compound; system; functional; remark; result
a shorted capacitor of polar (Pca21) HfO2 (001) between LaO-ended LaNiO3(001) electrodes; 8 cation planes thick, cubic perovskite LaNiO3 strained to fit the film, abrupt single-domain model, polarization counted from cubic fluorite; r2SCAN+rVV10; "not checked against measurements; the electrode is strained by up to 6.6%; an electrode reconstructed"; through-thickness electric field in the film (positive along P, negative against it) -1.9 MV/cm
shorted metal-ferroelectric-metal structure of Pca2_1 Hf₀.₅Zr₀.₅O₂(001) with Ti-terminated TiN(111) as top and bottom electrodes; 8 cation planes thick, ordered alloy, rock-salt TiN strained to fit the film, abrupt single-domain model, polarization counted from cubic fluorite, with La in place of all the outermost cations and 1/2 O removed for each outermost cation at its top interface, polarized away from the top interface; r2SCAN+rVV10; "not checked against measurements; the film became distorted at an interface"; through-thickness electric field in the film (positive along P, negative against it) -8.1 MV/cm
shorted metal-ferroelectric-metal structure of Pca2_1 Hf₀.₅Zr₀.₅O₂(001) with Mo(110) as top and bottom electrodes; 8 cation planes thick, ordered alloy, bcc Mo strained to fit the film, abrupt single-domain model, polarization counted from cubic fluorite, with 1/6 O removed for each outermost cation at its top interface, polarized toward the top interface; RPBE on r2SCAN+rVV10 geometries; not checked against measurements; through-thickness electric field in the film (positive along P, negative against it) 0.3 MV/cm
shorted metal-ferroelectric-metal structure of Pca2_1 Hf₀.₅Zr₀.₅O₂(001) with W(110) as top and bottom electrodes; 8 cation planes thick, ordered alloy, bcc W strained to fit the film, abrupt single-domain model, polarization counted from cubic fluorite, with W in place of all the outermost cations and 1 O added for each outermost cation at its top interface, polarized away from the top interface; LDA on r2SCAN+rVV10 geometries; "not checked against measurements; the film became distorted at an interface"; through-thickness electric field in the film (positive along P, negative against it) -2.6 MV/cm
wurtzite ZnO(0001) thin film sandwiched between RuAl(110) electrodes under short-circuit conditions; 8 cation layers thick, CsCl-type RuAl strained to match the film, abrupt interfaces, single domain; PBEsol on r2SCAN+rVV10 geometries; "not checked against measurements; the electrode is strained by up to 6.2%; an electrode reconstructed; carriers spilled into the film in r2SCAN+rVV10, so barriers and fields reflect a pinned band edge, not the interface"; through-thickness electric field in the film (positive along P, negative against it) 5.5 MV/cm
short-circuited Pt/o-Hf₀.₅Zr₀.₅O₂/Pt heterostructure (polar Pca2_1 phase, all layers (111)-oriented); 6 cation planes thick, ordered alloy, fcc Pt strained to fit the film, abrupt single-domain model, polarization counted from cubic fluorite, with Al in place of all the outermost cations and 1/2 O removed for each outermost cation at its top interface, polarized away from the top interface; PBEsol on r2SCAN+rVV10 geometries; "not checked against measurements; an electrode reconstructed"; through-thickness electric field in the film (positive along P, negative against it) -0.4 MV/cm
a shorted capacitor of wurtzite Al0.67Sc0.33N (0001) between Ti-ended TiN(111) electrodes; 8 cation planes thick, ordered alloy with zigzag chains of the rarer cation, rock-salt TiN strained to fit the film, single domain, with Al in place of the metal of the electrode's first plane at its top interface, polarized away from the top interface; PBEsol on r2SCAN+rVV10 geometries; "not checked against measurements; the electrode is strained by up to 5.6%; an interface reacted"; through-thickness electric field in the film (positive along P, negative against it) 6.2 MV/cm
shorted metal-ferroelectric-metal structure of Pca2_1 Hf₀.₅Zr₀.₅O₂(001) with Nb(110) as top and bottom electrodes; 8 cation layers thick, ordered alloy, bcc Nb strained to match the film, abrupt interfaces, single domain, polarization referenced to cubic fluorite; r2SCAN+rVV10; not checked against measurements; through-thickness electric field in the film (positive along P, negative against it) -0.3 MV/cm
shorted MIM capacitor with a wurtzite Al₀.₆₇Sc₀.₃₃N(0001) dielectric and W(110) electrodes; 8 cation planes thick, ordered alloy with zigzag chains of the rarer cation, bcc W strained to fit the film, abrupt single-domain model, with 1/3 N removed for each outermost cation at its top interface, polarized toward the top interface; r2SCAN+rVV10; not checked against measurements; through-thickness electric field in the film (positive along P, negative against it) 0.9 MV/cm
wurtzite Al₀.₆₇Sc₀.₃₃N(0001) grown on Pt(111) and capped with Au(111), under short-circuit conditions; 8 cation planes thick, ordered alloy with zigzag chains of the rarer cation, fcc Pt and fcc Au strained to fit the film, abrupt single-domain model, polarized toward the top interface; TASK on r2SCAN+rVV10 geometries; not checked against measurements; through-thickness electric field in the film (positive along P, negative against it) -2.3 MV/cm
short-circuited TaN(111)/HfO₂(001)/TaN(111) capacitor with Ta-terminated electrodes and monoclinic P21/c HfO₂; 8 cation planes thick, clamped to the polar phase's lattice, twofold axis a along the polar phase's long axis, rock-salt TaN strained to fit the film, abrupt single-domain model; RPBE on r2SCAN+rVV10 geometries; not checked against measurements; through-thickness electric field in the film (absolute value) 0.0 MV/cm
shorted metal-ferroelectric-metal structure of Pca2_1 Hf₀.₅Zr₀.₅O₂(001) with O-terminated IrO₂(100) as top and bottom electrodes; 8 cation planes thick, ordered alloy, rutile IrO2 strained to fit the film, abrupt single-domain model, polarization counted from cubic fluorite, with 1/2 N added for each outermost cation at its top interface, polarized toward the top interface; PBEsol on r2SCAN+rVV10 geometries; not checked against measurements; through-thickness electric field in the film (positive along P, negative against it) -4.1 MV/cm
a shorted capacitor of tetragonal (P4mm) BaTiO3 (001) between Pt(001) electrodes; 17 cation planes thick, ending in TiO2, fcc Pt strained to fit the film, abrupt single-domain model, with Sn in place of all the outermost cations at its top interface, polarized toward the top interface, reached by spontaneous reversal from the opposite polarity; TASK on r2SCAN+rVV10 geometries; not checked against measurements; through-thickness electric field in the film (positive along P, negative against it) 3.7 MV/cm
a shorted capacitor of polar (Pca21) ZrO2 (111) between Ru(0001) electrodes; 6 cation planes thick, hcp Ru strained to fit the film, abrupt single-domain model, polarization counted from cubic fluorite, with 1/2 N added for each outermost cation at its top interface, polarized away from the top interface; LDA on r2SCAN+rVV10 geometries; not checked against measurements; through-thickness electric field in the film (positive along P, negative against it) -0.2 MV/cm
shorted metal-ferroelectric-metal structure of Pca2_1 Hf₀.₅Zr₀.₅O₂(001) with Ta-terminated TaN(111) as top and bottom electrodes; ordered-alloy film of 8 cation layers, rocksalt TaN strained to the film lattice, monodomain with sharp interfaces, P relative to cubic fluorite, 1/2 H added per outermost cation at the top interface, P directed away from the top electrode; PBEsol on r2SCAN+rVV10 geometries; not checked against measurements; through-thickness electric field in the film (positive along P, negative against it) 4.7 MV/cm
shorted metal-ferroelectric-metal structure of Pca2_1 Hf₀.₅Zr₀.₅O₂(001) with Al(111) as top and bottom electrodes; 8 cation layers thick, ordered alloy, fcc Al strained to match the film, abrupt interfaces, single domain, polarization relative to cubic fluorite; PBEsol in Quantum ESPRESSO on r2SCAN+rVV10 geometries; "not checked against measurements; the electrode is strained by up to 6.9%"; through-thickness electric field in the film (positive along P, negative against it) 1.0 MV/cm
a shorted capacitor of wurtzite Al0.86B0.14N (0001) between Mo(111) electrodes; 8 cation planes thick, ordered alloy with zigzag chains of the rarer cation, bcc Mo strained to fit the film, abrupt single-domain model; LDA on r2SCAN+rVV10 geometries; not checked against measurements; through-thickness electric field in the film (positive along P, negative against it) -4.2 MV/cm